{"compound": "NaCl(110) (rock salt type) with a Tl(0001) overlayer", "method": "r2SCAN+rVV10", "equilibrium interface separation deq [Å]": 3.03}